Calculated properties

Within PBEsol+DMFT, BaSrNb2O6 in Fm-3m, no. 225 is found to have a largest lasting moment of a d shell in the paramagnet of 0.176 μB, a largest instantaneous moment of a d shell of 1.490 μB and a mass enhancement of the quasiparticles of 1.228. Within PBEsol, FrAgF5 in C2/m, no. 12 is found to have a volume of 18.6 Å³/atom. Ru3CuAl2 in P3m1, no. 156 (keeping the Ag3CuAl2 lattice) was studied in HSE12s+SOC, where its computed band gap equals 0.00 eV. HfTa3P2 in I4mm, no. 107 was studied in PET-OMAD-S (machine-learned potential) (remark: without LO-TO splitting), where its highest zone-center phonon frequency equals 382 cm-1. Within HSE06, FrRbSe2S2 in C2/m, no. 12 (remark: doubtful: it includes the strain energy of another functional's geometry) is found to have an energy of mixing from FrRbSe4 and FrRbS4 in the C2/m structure of 25.01 meV/atom. Within PBEsol, Ba2AuBi in Fm-3m, no. 225 is found to have a formation energy of -0.86 eV/atom. NiCu2 in P-3m1, no. 164 was studied in r2SCAN, where its lattice constant a equals 2.493 Å, its lattice constant c equals 6.143 Å, its density equals 9.332 g/cm³, its mean distance to the nearest neighbour equals 2.489 Å, its shortest distance from Ni to its first shell of neighbours equals 2.489 Å and its longest distance from Ni to its first shell of neighbours equals 2.493 Å. Within LDA, K2AgOI in P4/mmm, no. 123 is found to have a computed smallest direct gap of 2.010 eV. Within PBEsol, TaMo8 in I4/mmm, no. 139 ([001], [100] shear strain component = +1.5%) is found to have a density of states within about 0.2 eV of the Fermi level of 0.519 states/eV per atom, an energy relative to the unstrained cell of 1.092 meV/atom and a shear stress of 1.542 GPa. Within PBEsol, Zr6Al2GaC3 in C2/m, no. 12 is found to have a bulk modulus of 129 GPa. Within HSE06, MgZn2In2O6 in R3m, no. 160 (+1% biaxial strain parallel to (11-20)) is found to have a computed band gap of 2.62 eV. Within vdW-DF3-opt2, CoGe2 in Cmce (-1.5% biaxial strain in the (100) plane) is found to have a density of states within about 0.4 eV of the Fermi level of 0.439 states/eV per atom.